Computed values

MoSSe in #187, Fe substituting for Mo (Fe$_{\mathrm{Mo}}$) (next to 6 Se), 1 in 8 | vdW-DF-cx | net spin moment of the cell: 2 μB | largest spin moment on one atom: 1.849 μB
quartz (O$_2$Si) in #154, Ga substituting for Si (Ga$_{\mathrm{Si}}$), 1 in 9 | PBE+D3(BJ) | net spin moment of the cell: 1 μB | largest spin moment on one atom: 0.188 μB
tantalum oxide Ta$_2$O$_5$ in #65, N substituting for O (N$_{\mathrm{O}}$) (site 2 of 3), 5% N | PBE | net spin moment of the cell: 1.001 μB | largest spin moment on one atom: 0.456 μB
magnesium oxide MgO$_2$ in #205, neutral interstitial Li (Li$_{\mathrm{i}}$), 24-atom cell | PBEsol | net spin moment of the cell: 0.999 μB | largest spin moment on one atom: 0.137 μB